β-Ga2O3, calcium on the gallium site adjacent to a gallium vacancy defect, charge -1, spin 1/2, on the Ga site with 4 O at a mean 1.84 Å and the Ga site with 6 O at a mean 2.00 Å, about C1 symmetry, nucleus: O with 1 O at 1.30 Å and 1 Ga at 1.97 Å, 1.3 Å from the atom with the most spin / PBEsol on HSE06 geometries / isotropic hyperfine interaction with the oxygen-17 nucleus -20.5 MHz / electron–nuclear dipolar coupling constant T for ¹⁷O (A∥ = A_iso + 2T) -74.7 MHz / ¹⁷O quadrupolar coupling constant CQ -13.2 MHz / site spin magnetisation (Voronoi-cell integration) 0.440 electrons
monoclinic HfO2 (P2_1/c), sulfur on the oxygen site adjacent to zirconium on the hafnium site, charge +1, spin 1/2, on the O site with 3 Hf at a mean 2.08 Å, about C1 symmetry, nucleus: O with 3 Hf at 2.06 to 2.23 Å and 1 S at 2.35 Å, 2.35 Å from the atom with the most spin / DD-PBE0 on HSE06 geometries (remark: this charge is never the stable one) / isotropic hyperfine interaction with the oxygen-17 nucleus -50.7 MHz / electron–nuclear dipolar coupling constant T for ¹⁷O (A∥ = A_iso + 2T) -45.4 MHz / ¹⁷O quadrupolar coupling constant CQ -3.16 MHz / site spin magnetisation (Voronoi-cell integration) 0.271 electrons
alpha-Al2O3 (R-3c), Mg on Al's site next to N on O's site, charge -1, spin 1/2, about C1 symmetry, nucleus: O with 4 Al at 1.85 to 1.97 Å, 2.66 Å from the atom with the most spin / PBEsol on HSE06 geometries / isotropic hyperfine interaction with the oxygen-17 nucleus -9.43 MHz / electron–nuclear dipolar coupling constant T for ¹⁷O (A∥ = A_iso + 2T) -5.68 MHz / ¹⁷O quadrupolar coupling constant CQ 2.15 MHz / site spin magnetisation (Voronoi-cell integration) 0.034 electrons
monoclinic ZrO2 (P2_1/c), indium on the zirconium site, charge 0, spin 1/2, about C1 symmetry, nucleus: O with 2 Zr at 2.02 to 2.15 Å and 1 In at 2.12 Å, 3.04 Å from the atom with the most spin / r2SCAN on HSE06 geometries (remark: a lower, rearranged state exists; in a test radical the isotropic part was over 25% off the all-electron value) / isotropic hyperfine interaction with the oxygen-17 nucleus -3.10 MHz / electron–nuclear dipolar coupling constant T for ¹⁷O (A∥ = A_iso + 2T) -4.20 MHz